Calculated properties

According to CCSD(T)//ωB97X-D3(BJ), the gas-phase dissociative ionization e⁻ + PbMe2 → PbMe⁺ + CH3 + 2 e⁻ (remark: not checked against measurements) has a 0 K thermochemical threshold energy of 8.64 eV.
At the CCSD(T)//ωB97X-D3(BJ) level, the process RuOBr2(g) + e⁻ → RuBr2(g) + O⁺(g) + 2e⁻ (remark: not checked against measurements; a large triples correction; a ground state's spin is unsure; spin-contaminated) shows a 0 K thermochemical threshold energy of 17.95 eV.
According to PBE0-D3(BJ)//ωB97X-D3(BJ), dissociative electron capture by gaseous SnCl3(OCH2CF3) to give SnCl2(OCH2CF3)⁻ and atomic chlorine (remark: not checked against measurements) has a 0 K thermochemical threshold energy of -0.61 eV.
According to r²SCAN-D4//ωB97X-D3(BJ), the EI fragmentation pathway SrCl + e⁻ → Sr⁺ + Cl + 2e⁻ (gas phase) (remark: not checked against measurements) has a 0 K thermochemical threshold energy of 10.04 eV.
According to PBE0-D3(BJ)//ωB97X-D3(BJ), the gas-phase dissociative ionization e⁻ + FeCp(SiH3)(CO) → FeCp(SiH3) + CO⁺ + 2 e⁻ (remark: not checked against measurements) has a 0 K thermochemical threshold energy of 15.03 eV.
According to r²SCAN-D4//ωB97X-D3(BJ), the gas-phase dissociative ionization e⁻ + TiCl4(OMe2) → TiCl4⁺ + Me2O + 2 e⁻ (remark: not checked against measurements) has a 0 K thermochemical threshold energy of 11.50 eV.
At the CCSD(T)//ωB97X-D3(BJ) level, the gas-phase ion-pair formation e⁻ + SnCl2Br → SnClBr⁺ + Cl⁻ + e⁻ (remark: not checked against measurements) shows a 0 K thermochemical threshold energy of 8.05 eV.
According to PBE0-D3(BJ)//ωB97X-D3(BJ), the gas-phase reaction e + Zn(NCO) → Zn⁺ + NCO + 2e (remark: not checked against measurements) has a 0 K thermochemical threshold energy of 11.29 eV.
At the CCSD(T)//ωB97X-D3(BJ) level, electron-impact polar dissociation of TeI gas to I⁻ + Te⁺ (remark: not checked against measurements) shows a 0 K thermochemical threshold energy of 7.61 eV.
According to B2GP-PLYP-D3(BJ)//ωB97X-D3(BJ), the gas-phase dissociative electron attachment e⁻ + HfCl3(OH) → HfCl3⁻ + OH (remark: not checked against measurements) has a 0 K thermochemical threshold energy of 4.48 eV.
According to ωB97M-V//ωB97X-D3(BJ), the gas-phase dissociative electron attachment e⁻ + WOCl2 → WCl2 + O⁻ (remark: not checked against measurements; a ground state's spin is unsure) has a 0 K thermochemical threshold energy of 6.11 eV.
At the ωB97M-V//ωB97X-D3(BJ) level, the gas-phase dissociative ionization e⁻ + Ni(allyl)2 → Ni(allyl)⁺ + allyl + 2 e⁻ (remark: not checked against measurements) shows a 0 K thermochemical threshold energy of 9.99 eV.